Simulation summary

Calculations on the point defect Nb(W)^0 in TiNbWN3 (space group P3m1, #156) (24-atom supercell) with LDA yield a density of states within about 0.4 eV of the Fermi energy of 0.321 states/eV per atom.

Calculations on a neutral O vacancy in SrFeO6I (space group P312) (27-atom cell) with GGA-PBEsol (remark: not the ground state) yield a calculated energy gap between occupied and unoccupied states of 0.030 eV.

With r²SCAN, we obtain for Ta3V3Rh2 (space group R32, #155) a cell volume per atom of 15.2 Å3/atom.

Calculations on a neutral Hf vacancy in SrHfB2C2 (space group P-3m1) (24-atom cell, from the pure elements) with r²SCAN yield a formation energy of 1.39 eV.

Calculations on the (001) face of MgIn4Ga4 (space group I4/mmm, #139) (9.4-Å-thick slab) with GGA-PBEsol yield a workfunction of 3.99 eV.

With PBEsol+SOC, we obtain for the (0001) face of Au2Cu3 (space group R-3m, #166) (3.6-Å-thick slab) (remark: doubtful: the k-mesh, or the interpolation on it, may be too coarse) a density of states within about 0.2 eV of the Fermi energy of 0.539 states/eV per atom.

With WC, we obtain for Ti3Te (space group Pm-3m, #221) a calculated E_gap of 0.00 eV.

Calculations on a neutral N interstitial in Ti5GeSi2 (space group Fmmm) (32-atom cell) with TM yield a density of states within about 0.4 eV of the Fermi energy of 0.919 states/eV per atom.

With SG4, we obtain for the point defect Ga(Hf)^0 in HfZnGa6 (space group P4/mmm, #123) (32-atom supercell) a density of states within about 0.4 eV of the Fermi energy of 0.390 states/eV per atom.

Calculations on the (001) face of HfZrCoAs (space group P21/m, #11) (14.0-Å-thick slab) with GGA-PBEsol yield a workfunction of 2.80 eV.

With PBEsol+DMFT, we obtain for the (110) face of Cs2TlMnCl6 (space group Fm-3m, #225) (11.2-Å-thick slab) a highest long-lived on-site d-electron moment in the paramagnetic (PM) phase of 4.781 μB and a largest instantaneous d-electron local moment of 4.803 μB.

Calculations on the (100) face of NaBeP (space group P4/nmm, #129) (11.2-Å-thick slab) with GGA-PBEsol yield an electron affinity of 2.33 eV.

Calculations on ZrNb4VIr2 (space group P-4m2) with LDA (remark: doubtful: it includes the strain energy of another functional's geometry) yield an energy of mixing ΔE_mix (reference states: ZrNb5Ir2 and ZrV5Ir2, both in space group P-4m2) of 13.71 meV per atom.

Calculations on As substituting for Si (12-fold site) in Ti10Si7 (space group P-31m) (1 in 14) with r2SCAN+D3(BJ)-ATM yield a substitutional energy of -0.71 eV.

Calculations on In7AlP2As6 (space group Pmm2, #25) with HSE yield a calculated largest energy gap near the Fermi level of 0.816 eV and a calculated energy gap between occupied and unoccupied states of 0.816 eV.

Calculations on a neutral Si interstitial in ZrNbSi2As2 (space group P4mm) (24-atom cell) with r²SCAN yield a largest displacement of a host atom of 0.269 Å.